First-principles data

When Bi5SbTe4S5 (Cm, no. 8) is calculated with r2SCAN+D3(BJ), the average distance from Te to its 3 nearest neighbors is 3.044 Å and the average distance from S to its 3 nearest neighbors is 2.819 Å.
We ran r2SCAN+D3(BJ) on HfZr2Se3Te3 (Cm, no. 8) and found that its average distance from Te to its 3 nearest neighbors is 2.894 Å.
We ran r2SCAN+D3(BJ) on Pd3Te3Se (Cm, no. 8) and found that its average distance from Te to its 3 nearest neighbors is 2.644 Å and its average distance from Se to its 3 nearest neighbors is 2.535 Å.
We ran r2SCAN+D3(BJ) on In2Ga4TeS3Se2 (Cm, no. 8) and found that its average distance from Te to its 3 nearest neighbors is 2.642 Å and its average distance from S to its 3 nearest neighbors is 2.441 Å.